{"compound": "SiO2 on Si(111)", "system": "O atom (bonded to 2 Si at 1.62 to 1.64 Å with an angle of 140°; 2.6 Å from the defect's centre; 5.1 Å into the amorphous SiO2 from the other interface) at an O vacancy (charge 0; 5.6 Å into the amorphous SiO2 from the interface) in a stack", "method": "hybrid DFT (HSE06)", "remark": "one small model of the interface", "oxygen partial atomic charge (IAO scheme, ground state) [e]": -0.91}